DFT results

HSE06 ΔSCF on r2SCAN geometries run on amorphous InGaZnO4 (a-InGaZnO4), In atom (with a share of the trapped electrons; neighbours O at 2.10, 2.18 and 2.20 Å; nearest metal Zn at 2.66 Å; 2.08 Å from the defect) at an O vacancy (charge 0; the missing O was bonded to 2 Ga and 1 Zn; nearest metals In at 2.1 Å, Zn at 2.1 Å, Ga at 2.2 Å, Ga at 2.9 Å and In at 3.2 Å) (remark: not checked against measurements; a learned potential made the glass) finished: In 3d BE shift vs. mean In BE of the defect-free film = -0.77 eV
HSE06 ΔSCF on r2SCAN geometries run on amorphous In2O3, In atom (with a share of the trapped electrons; neighbours O at 2.13, 2.16 and 2.19 Å; nearest metal In at 3.18 Å; 2.95 Å from the defect) at interstitial H (charge -1; as a hydroxyl; nearest metals In at 2.9 Å, In at 2.9 Å, In at 2.9 Å, In at 3.0 Å and In at 3.0 Å) (remark: not checked against measurements; a learned potential made the glass; it may ionize in a larger cell; metals trap two of the electrons, and in HSE06 such forms are almost never as stable as charge +1; includes a lasting rearrangement of the glass; without the cell's charged background, about 0.2 eV higher per unit of positive charge) finished: In 3d BE shift vs. mean In BE of the defect-free film = -0.65 eV
HSE06 ΔSCF on r2SCAN geometries run on amorphous InGaZnO_x (In/Ga/Zn molar ratio 2/1/1), In atom (neighbours O at 2.17, 2.20, 2.21, 2.28 and 2.32 Å; H at 1.79 Å; nearest metal Zn at 2.93 Å; 1.79 Å from the defect) at interstitial H (charge -1; as H on metal; nearest metals In at 1.8 Å, Zn at 2.0 Å, In at 2.8 Å, In at 2.9 Å and Ga at 2.9 Å) (remark: not checked against measurements; a learned potential made the glass; usually not the lowest form at this charge; without the cell's charged background, about 0.2 eV higher per unit of positive charge) finished: In 3d BE shift vs. mean In BE of the defect-free film = -0.16 eV
HSE06 ΔSCF on r2SCAN geometries run on amorphous InGaZnO_x (In/Ga/Zn molar ratio 1/1/2), In atom (neighbours O at 2.10, 2.17, 2.21, 2.21, 2.25 and 2.28 Å; nearest metal Zn at 3.01 Å), quenched sample no. 6, free of defects (remark: not checked against measurements; a learned potential made the glass) finished: In 3d BE shift vs. mean In BE of the defect-free film = 0.03 eV
HSE06 ΔSCF on r2SCAN geometries run on amorphous In-Ga-O with In:Ga = 2:1, In atom (with a share of the trapped electrons; neighbours O at 2.07, 2.18, 2.27 and 2.62 Å; nearest metal In at 2.78 Å; 2.53 Å from the defect) at interstitial H (charge -1; as a hydroxyl; nearest metals Ga at 2.4 Å, In at 2.5 Å, Ga at 2.6 Å, In at 2.6 Å and In at 2.7 Å) (remark: not checked against measurements; a learned potential made the glass; metals trap two of the electrons, and in HSE06 such forms are almost never as stable as charge +1; without the cell's charged background, about 0.2 eV higher per unit of positive charge) finished: In 3d BE shift vs. mean In BE of the defect-free film = -0.38 eV
HSE06 ΔSCF on r2SCAN geometries run on amorphous InGaZnO_x (In/Ga/Zn molar ratio 3/1/1), In atom (with a share of the trapped electrons; neighbours O at 2.10, 2.13, 2.14 and 2.22 Å; nearest metal In at 3.05 Å; 1.91 Å from the defect) at an O vacancy (charge 0; the missing O was bonded to 3 In; nearest metals In at 1.9 Å, In at 1.9 Å, In at 2.0 Å, Ga at 3.5 Å and In at 3.8 Å) (remark: not checked against measurements; a learned potential made the glass) finished: In 3d BE shift vs. mean In BE of the defect-free film = 0.06 eV
r2SCAN ΔSCF run on amorphous InGaZnO_x (In/Ga/Zn molar ratio 10/1/1), In atom (with a share of the trapped electrons; neighbours O at 2.18, 2.22, 2.24, 2.30 and 2.63 Å; nearest metal In at 3.15 Å; 1.86 Å from the defect) at an O vacancy (charge 0; the missing O was bonded to 2 In and 1 Zn; nearest metals In at 1.7 Å, In at 1.9 Å, Zn at 2.1 Å, In at 3.4 Å and In at 3.5 Å) (remark: not checked against measurements; a learned potential made the glass; it may ionize in a larger cell) finished: In 3d BE shift vs. mean In BE of the defect-free film = -0.19 eV
LAK ΔSCF on r2SCAN geometries run on amorphous InGaZnO_x (In/Ga/Zn molar ratio 3/2/1), In atom (with a share of the trapped electrons; neighbours O at 2.16, 2.21 and 2.46 Å; nearest metal Ga at 3.00 Å; 1.43 Å from the defect) at an O vacancy (charge 0; the missing O was bonded to 3 In and 1 Ga; nearest metals In at 1.4 Å, Ga at 2.1 Å, In at 2.3 Å, In at 2.6 Å and Zn at 3.3 Å) (remark: not checked against measurements; a learned potential made the glass; it may ionize in a larger cell) finished: In 3d BE shift vs. mean In BE of the defect-free film = -0.36 eV